MgIrAl₅ [P4/mmm] by r2SCAN -> volume-specific absorption cross-section σ_abs/V of a small sphere in H₂O (400–700 nm) 12 μm²/μm³, volume-specific absorption cross-section σ_abs/V of a small sphere in H₂O (700–1350 nm) 3.3 μm²/μm³
HfMnPt₆ [P4/mmm] by r2SCAN -> imaginary part of the dielectric constant due to interband transitions at 0.5 eV 28, imaginary part of the dielectric constant due to interband transitions at 0.75 eV 31, imaginary part of the dielectric constant due to interband transitions at 1 eV 27, imaginary part of the dielectric constant due to interband transitions at 1.25 eV 27, imaginary part of the dielectric constant due to interband transitions at 1.5 eV 24, imaginary part of the dielectric constant due to interband transitions at 2 eV 31
La₂Ni₄GaP₃ [P4̄m2] by r2SCAN -> calculated band gap 0.00 eV
Ti₄AlC₂Bi [P6̄m2] by r2SCAN -> mean net atomic charge of Ti from Bader analysis 1.46 e, mean net atomic charge of Al from Bader analysis -0.81 e, mean net atomic charge of C from Bader analysis -2.12 e, mean net atomic charge of Bi from Bader analysis -0.78 e
YRh₃SiB [P6̄m2] by r2SCAN -> ωp 4.69 eV, Fermi velocity vF (rms) 6.38 ×10⁵ m/s, ρ0λ product 15.8 ×10⁻¹⁶ Ω m², minimum plasma frequency 2.79 eV, plasma frequency along the direction where it is highest 7.11 eV, electrical resistivity times electron mean free path (ρ·λ) for transport along the best axis 7.74 ×10⁻¹⁶ Ω m²
WMo2MnB4 [Amm2] by r2SCAN -> first-neighbor distance r(B–B) 1.79 Å, Mn–B nearest-neighbor distance 2.26 Å, Mo–B nearest-neighbor distance 2.29 Å, W–B nearest-neighbor distance 2.31 Å
ZrPd₃In₂ [P4/mmm] by r2SCAN -> L* value 79, CIE 1976 a* coordinate 4, b* value 11, CIELAB chroma C* 12
MgCl2·H2O [Pnma] by r2SCAN+rVV10 -> energy spacing of the two uppermost valence bands 0.00 eV
Sc2BiO [P4/nmm] by r2SCAN (remark: metallic, and in good metals electrons carry most of the heat) -> κel at 300 K from the Wiedemann–Franz relation 17 W/(m·K), Pugh's ratio B/G 2.49, longitudinal sound velocity 4.56 km s⁻¹, shear sound velocity 2.33 km s⁻¹, average sound speed v_avg 2.61 km s⁻¹, Debye characteristic temperature 293 K, lower limit of lattice thermal conductivity 0.73 W/(m·K)
cubic double perovskite Rb₂NaBiF₆ by r2SCAN -> rubidium electric field gradient (Vzz) 0.00 ×10²¹ V/m², sodium electric field gradient (Vzz) 0.00 ×10²¹ V/m², bismuth electric field gradient (Vzz) 0.00 ×10²¹ V/m², fluorine electric field gradient (Vzz) 3.71 ×10²¹ V/m², ηQ(F) 0.00
RbGdSiS₄ [Pnma], 155Gd Mössbauer spectrum by r2SCAN+rVV10 -> gadolinium isomer shift δIS (rel. to source in SmPd₃ matrix) 0.57 mm/s, gadolinium nuclear quadrupole coupling e²Qq 5.53 mm/s, gadolinium electric field gradient (Vzz) 12.6 ×10²¹ V/m², ηQ(Gd) 0.89
Sr3Ag7Ge4 [C2/m] by r2SCAN -> Fermi-level DOS projected onto Sr 4d orbitals (per eV per Sr atom) 0.36, Fermi-level DOS projected onto Ag 4d orbitals (per eV per Ag atom) 0.068, Fermi-level DOS projected onto Ge 4s orbitals (per eV per Ge atom) 0.028, Fermi-level DOS projected onto Ge 4p orbitals (per eV per Ge atom) 0.66
Ti₄AgZn₅ [P4/mmm] by r2SCAN -> compression modulus 114 GPa
PrPmV₂O₈ [I4̄m2] by r2SCAN -> average volume per atom 14.6 Å^3/atom
NiCoS₄ [P2/m] by r2SCAN+rVV10 -> reflectance at a wavelength of 450 nm 50 %, reflectance at a wavelength of 550 nm 53 %, reflectance at a wavelength of 633 nm 52 %, reflectance at a wavelength of 650 nm 52 %
HfAgAu2 [Pmmn] by r2SCAN -> elastic stiffness constant C11 252 GPa, elastic stiffness constant C12 114 GPa, elastic stiffness constant C13 100 GPa, elastic stiffness constant C22 187 GPa, elastic stiffness constant C23 141 GPa, elastic stiffness constant C33 255 GPa
AgInGe2O6 [C2/c] by r2SCAN -> elastic stiffness constant C46 -0.6 GPa
CuPdP2O7 [C2] by r2SCAN+U -> copper electric field gradient (Vzz) -16.5 ×10²¹ V/m², ηQ(Cu) 0.02, abs(CQ) for Cu 87.9 MHz, highest ν_NQR(Cu) 44.0 MHz, phosphorus electric field gradient (Vzz) 5.53 ×10²¹ V/m², ηQ(P) 0.51
Zr₆Ru₅Al₇ [P6₃/mcm] by r2SCAN -> occupation n_4d per Zr atom 3.0, mean energy of the filled zirconium 4d states measured from the Fermi level -1.92 eV, occupation n_4d per Ru atom 7.4, mean energy of the filled ruthenium 4d states measured from the Fermi level -2.36 eV, occupation n_3p per Al atom 2.3, mean energy of the filled aluminum 3p states measured from the Fermi level -2.92 eV
MnPd₄Ag₃ [I4/mmm] by r2SCAN -> average volume per atom 15.8 Å^3/atom
Ra2Lu(BO3)2Cl [P21/m] by r2SCAN -> mean net atomic charge of Ra from Bader analysis 1.66 e, mean net atomic charge of Lu from Bader analysis 2.28 e, mean net atomic charge of B from Bader analysis 2.39 e, mean net atomic charge of O from Bader analysis -1.59 e, mean net atomic charge of Cl from Bader analysis -0.84 e
CsRbCa₂As₂ [P4mm] by r2SCAN+rVV10 -> occupation n_5p per Cs atom 6.0, band center ε_5p − E_VBM of occupied Cs states -9.11 eV, occupation n_4p per Rb atom 6.0, band center ε_4p − E_VBM of occupied Rb states -11.91 eV, occupation n_4s per As atom 1.8, band center ε_4s − E_VBM of occupied As states -8.69 eV
Ni₂Pd₄Pt₃ [C2/m] by r2SCAN -> N(EF) with SOC 0.96 per eV per atom
Ti₃V [Cmcm] by r2SCAN -> net spin moment 0.00 μB/atom